{"formula": "La6Sn2Zn", "sg": "P-62m, No. 189", "xc": "r2SCAN meta-GGA", "log moment slope with log volume": 1.68, "hydrostatic bulk modulus [GPa]": 44.7}